Simulation summary

- CHOH adsorbed on Ir(111) precovered with 3.9 CO per nm², 1.03 nm² cell: RPBE//rev-vdW-DF2 (remark: the same calculation in rev-vdW-DF2 missed its lab check on clean surfaces) formation energy (against CH4(g), H2O(g) and H2(g)) 1.93 eV, change in adsorption energy from the clean surface (positive if weaker) 0.37 eV
- SiH$_{2}$Cl on Si-terminated CoSi$_{2}$(111) with 3.6 preadsorbed CO per nm², 1.12 nm² cell: r2SCAN+rVV10//rev-vdW-DF2 (remark: the same calculation in rev-vdW-DF2 missed its lab check on clean surfaces) formation energy (against SiH4(g), HCl(g) and H2(g)) -1.56 eV, change in adsorption energy from the clean surface (positive if weaker) 0.33 eV
- O at an interstitial site in amorphous In-Ga-Zn oxide (In:Ga:Zn = 1:3:2 at. ratio), at a site where it rests at charge 0 as a peroxide ion, with O bonded to Ga at 1.94 Å, Ga at 2.12 Å, and O bonded to Zn at 2.02 Å, Ga at 2.16 Å, Zn at 2.19 Å, Fermi level at the conduction band minimum, against ½O2: HSE06 (remark: a learned potential made the glass; not checked against measurements, and a related check on crystals missed; a single hole may be bound too weakly; one site in one model; a lower form of another sort isn't counted) formation energy (charge -1) -0.48 eV
- Si vacancy near the interface of a HfO$_{2}$/SiO$_{2}$ stack on Si(110), 0.6 Å into the Si from interface 4, the lower (110) face of Si against SiO2, at a site bonded to 1 O + 3 Si, Fermi level at the VBM of Si, against Si: r2SCAN (remark: one site in one model; the defect moves or rebonds away from this site; includes a wider rearrangement of the stack; not converged with the cell's size; not checked against measurements) formation energy (charge -2) 5.01 eV